Calculated properties

When PbCu₂F₆ (C2/m, monoclinic) is calculated with r²SCAN+U, the net magnetic moment μ is 0.00 Bohr magnetons per atom.